Simulation summary

According to DFT-r2SCAN, C40 TaGe2 (+2.25% [0001]/[1-100] shear strain) has a lowest optical phonon frequency at Γ (imaginary shown as negative) of 73.72 cm⁻¹.
According to AM05, trigonal palladium telluride PdTe2 in #164 (-0.75% strain applied along the [0001] axis) (remark: without LO-TO splitting) has a highest Γ-point phonon frequency of 179 cm⁻¹.
At the MS0 level, tetragonal intermetallic Ag2CoAl3 in #123 shows a formation energy per atom of -0.34 eV atom⁻¹.
At the DFT-r2SCAN level, orthorhombic intermetallic Rh2Sn3Pb in #42 (at 6 gigapascals) shows a distance from tin to the furthest atom in its first coordination sphere of 3.557 Å and a (V − V_0)/V_0 of -4.588 %.
At the DFT-r2SCAN level, tetragonal Ga2PN in #115 shows a V/N of 15.4 Å³/atom.
According to TPSS, orthorhombic vanadium iridium oxide VIrO4 in #65 has a DOS near E_F (about ±0.2 eV) of 0.601 states/eV per atom, an electron spin polarization in an energy window around E_F of 49.25 % and a highest spin magnetic moment among all atomic sites of 0.841 μ_B.
At the DFT-r2SCAN level, Pb2HgZnS4 in P3m1 shows a m_h* (harmonic average over directions) of 0.388 m0.
According to DFT-HSE06, hexagonal Ba5CaSr2Ta4O18 in #174 (remark: doubtful: it includes the strain energy of another functional's geometry) has an energy relative to the composition-weighted average of Ba3SrTa2O9 and Ca3SrTa2O9 in their P63/m forms of 31.18 meV per atom.
At the DFT-PBEsol level, trigonal Cs6Te2SeS in #143 (using the Fr6Te2SeS cell parameters) shows a calculated band-gap energy of 1.40 eV.
According to DFT-PBEsol, hexagonal strontium palladium telluride SrPdTe in #187 has a bulk modulus K of 61 GPa.
At the DFT-HSE06 level, Ga5AlPN5 in P3m1 shows a DOS near E_F (about ±0.4 eV) of 0.031 states/eV per atom.
At the PET-MAD-S 1.6 (machine-learned potential) level, orthorhombic cesium tin hydride CsSnH in #40 (+1.5% [010]/[100] shear strain) shows a lowest optical phonon frequency at Γ (imaginary shown as negative) of 32.76 cm⁻¹.